Calculated properties

Calculations on LiPuVF6 (P-31c) with r²SCAN+U yield a quadrupole coupling size (V) of 0.302 MHz, a highest NQR line (V) of 0.065 MHz, a field gradient Vzz (F) of 4.15 ×10²¹ V/m² and a field gradient's asymmetry (F) of 0.73.
With r2SCAN meta-GGA, we obtain for GaAu₄Sr₂Ge₃ (P4̄m2) a quadrupole coupling size (Ga) of 19.0 MHz and a highest NQR line (Ga) of 9.48 MHz.
Calculations on Sr₅Ge₂As (I4/mcm) with r2SCAN meta-GGA yield a quadrupole coupling size (As) of 21.8 MHz and a highest NQR line (As) of 10.9 MHz.
Calculations on Pt₂ZrScSr (I4̄m2) with r2SCAN meta-GGA yield a quadrupole coupling size (Sc) of 20.3 MHz, a highest NQR line (Sc) of 4.35 MHz, a field gradient Vzz (Zr) of 7.44 ×10²¹ V/m², a field gradient's asymmetry (Zr) of 0.00, a quadrupole coupling size (Zr) of 31.7 MHz and a highest NQR line (Zr) of 9.50 MHz.
With r²SCAN+U, we obtain for SnNiBi₂O₆ (P2₁/c) a quadrupole coupling size (Ni) of 5.54 MHz, a highest NQR line (Ni) of 2.80 MHz, a field gradient Vzz (Sn) of 1.88 ×10²¹ V/m² and a field gradient's asymmetry (Sn) of 0.78.
Calculations on In₂RuCe (Cmcm) with r2SCAN meta-GGA yield a quadrupole coupling size (In) of 86.3 MHz and a highest NQR line (In) of 14.2 MHz.
Calculations on CdBiRbTe₃ (P2₁/m) with r²SCAN+rVV10 yield a quadrupole coupling size (Bi) of 110 MHz, a highest NQR line (Bi) of 18.3 MHz, a field gradient Vzz (Cd) of -3.30 ×10²¹ V/m² and a field gradient's asymmetry (Cd) of 0.50.
With r2SCAN meta-GGA, we obtain for Pd₂VMg (P4/mmm) a quadrupole coupling size (V) of 4.17 MHz, a highest NQR line (V) of 0.884 MHz, a field gradient Vzz (Pd) of 2.76 ×10²¹ V/m², a field gradient's asymmetry (Pd) of 0.61, a quadrupole coupling size (Pd) of 44.1 MHz and a highest NQR line (Pd) of 12.4 MHz.